V_Ga at the Ga core of the Lomer edge dislocation in GaAs (gallium(III) arsenide) [F-43m] (Burgers vector 1/2⟨110⟩, line along ⟨110⟩, glide plane (001), core structure: 5/7 ring, one defect per 16.0 Å of line) was studied in HSE06 on r2SCAN geometries (remark: not checked against measurements; the crystal between the cell's cores is strongly sheared; a neighbour fills the vacancy at the core or in the bulk), where its most stable charge state at the dislocation core with the Fermi level 47% of the way up the gap equals 3 e, its stable q (bulk site, EF 47% of the way from VBM to CBM) equals -2 e, its +3/+1 charge-state transition energy in the bulk crystal, away from the dislocation, referenced to the bulk valence band edge equals 0.19 eV, its +1/-2 charge-state transition energy in the bulk crystal, away from the dislocation, referenced to the bulk valence band edge equals 0.51 eV and its -2/-3 charge-state transition energy in the bulk crystal, away from the dislocation, referenced to the bulk valence band edge equals 0.71 eV.
Si-site Mg at an a-type TED in SiC (carborundum) [P6_3mc] (4H, Burgers vector b = 1/3⟨11-20⟩, dislocation line ∥ [0001], (1-100) glide plane, most stable core found, one defect every 10.1 Å along the dislocation) was studied in HSE06 on r2SCAN geometries (remark: not checked against measurements), where its stable q (core site, EF − EV = Eg/2) equals 0.00 e, its most stable charge state in the bulk with the Fermi level at mid-gap equals -2 e, its core-site defect level (+1/0) above bulk Ev equals 1.06 eV, its core-site defect level (0/-2) above bulk Ev equals 1.83 eV, its +1/0 charge-state transition energy in the bulk crystal, away from the dislocation, referenced to the bulk valence band edge equals 0.34 eV and its 0/-1 charge-state transition energy in the bulk crystal, away from the dislocation, referenced to the bulk valence band edge equals 0.69 eV.
Within PBEsol on r2SCAN geometries, an extra Rh atom in amorphous SiBCN with 8% H (Fermi level at mid-gap) (remark: not checked against measurements; the glass is a bond-switching model; no lower charge was tried; the guest binds to a flaw of the glass in some cells) is found to have a preferred charge state of -1 e.
Within HSE06 on r2SCAN geometries, Pt_Ge at a Lomer edge dislocation in Ge (germanium) [Fd-3m] (Burgers vector 1/2⟨110⟩, line along ⟨110⟩, glide plane (001), core structure: 5/7 ring, one defect per 16.1 Å of line) (remark: not checked against measurements; an electronic state is unsure; the crystal between the cell's cores is strongly sheared) is found to have a most stable charge state at the dislocation core with the Fermi level 12% of the way up the gap of 0.00 e, a stable q (bulk site, EF 12% of the way from VBM to CBM) of 0.00 e, a +1/0 charge-state transition energy in the bulk crystal, away from the dislocation, referenced to the bulk valence band edge of 0.08 eV, a 0/-1 charge-state transition energy in the bulk crystal, away from the dislocation, referenced to the bulk valence band edge of 0.47 eV and a -1/-2 charge-state transition energy in the bulk crystal, away from the dislocation, referenced to the bulk valence band edge of 0.67 eV.
Within HSE06 on r2SCAN geometries, an extra Rh atom in amorphous AlN (Fermi level at mid-gap) (remark: not checked against measurements; a learned potential made the glass; no lower charge was tried) is found to have a preferred charge state of 0.00 e.
Fe on B's site at the As core of the 90° Shockley partial in BAs [F-43m] (Burgers vector 1/6⟨112⟩, line along ⟨110⟩, glide plane (111), core structure: glide set, with the double-period reconstruction, one defect per 13.5 Å of line) was studied in HSE06 on r2SCAN geometries (remark: not checked against measurements), where its most stable charge state at the dislocation core with the Fermi level 46% of the way up the gap equals -2 e, its stable q (bulk site, EF 46% of the way from VBM to CBM) equals -1 e and its 0/-1 charge-state transition energy in the bulk crystal, away from the dislocation, referenced to the bulk valence band edge equals 0.58 eV.
Cr_Al at a c-type screw threading dislocation in AlN (aluminium nitride) [P6_3mc] (Burgers vector b = [0001], ξ ∥ [0001], most stable core structure found, defect spacing of 10.0 Å along the dislocation line) was studied in HSE06 on r2SCAN geometries (remark: not checked against measurements), where its stable q (core site, EF − EV = Eg/2) equals -1 e, its most stable charge state in the bulk with the Fermi level at mid-gap equals 0.00 e, its core-site defect level (0/-1) above bulk Ev equals 2.72 eV, its core-site defect level (-1/-2) above bulk Ev equals 3.84 eV, its +2/+1 charge-state transition energy in the bulk crystal, away from the dislocation, referenced to the bulk valence band edge equals 0.12 eV and its +1/0 charge-state transition energy in the bulk crystal, away from the dislocation, referenced to the bulk valence band edge equals 2.47 eV.
an Co atom inserted into amorphous Zn2SiO4 (EF = Eg/2 above the VBM) was studied in HSE06 on r2SCAN geometries (remark: not checked against measurements; a learned potential made the glass), where its preferred charge state equals 2 e.
Within HSE06 on r2SCAN geometries, Co on an interstitial site at the Shockley partial with a 90° angle between Burgers vector and dislocation line in Si (elemental silicon) [Fd-3m] (Burgers vector 1/6⟨112⟩, line along ⟨110⟩, glide plane (111), core structure: glide set, with the single-period reconstruction, one defect per 15.4 Å of line) (remark: not checked against measurements) is found to have a stable q (core site, EF − EV = Eg/2) of 0.00 e, a most stable charge state in the bulk with the Fermi level at mid-gap of 1 e, a core-site defect level (+1/0) above bulk Ev of 0.55 eV and a +1/0 charge-state transition energy in the bulk crystal, away from the dislocation, referenced to the bulk valence band edge of 1.13 eV.
an Co atom inserted into amorphous ZrO2 (EF = Eg/2 above the VBM) was studied in DD-PBE0 on r2SCAN geometries (remark: not checked against measurements; a learned potential made the glass), where its preferred charge state equals 2 e.
an extra Rb atom in porous organosilicate glass (SiCOH) with two methyl groups to three Si (Fermi level at mid-gap) was studied in HSE06 on r2SCAN geometries (remark: not checked against measurements; the glass is a bond-switching model), where its preferred charge state equals 1 e.